| formula | case | method | remark | Fermi-referenced Mo 3d5/2 XPS binding energy calibrated to a single measured peak [eV] | Mo 3d5/2 binding energy shift relative to the substrate peak [eV] |
|---|---|---|---|---|---|
| 0.5 ML O(3-fold hollow)/Mo(110)-(2×1) | surface Mo atom (bonded to O and 10 Mo, and to C of the adsorbate; 1.1 Å below the adsorbate-free surface's top heavy atom; one of 2 alike) beside reacted GaMe3 (split into C2H6Ga (on O) and CH3 (on Mo)), coverage 0.89 per nm² | RPBE ΔSCF on r2SCAN+rVV10 geometries | its lab check passed, but had no case like this; other products may be lower | 228.11 | 0.22 |